DFT results

Within r²SCAN, the (001) surface plane of AgAu6Cu6 (#139) is found to have a surface energy per unit area of 1.04 J/m².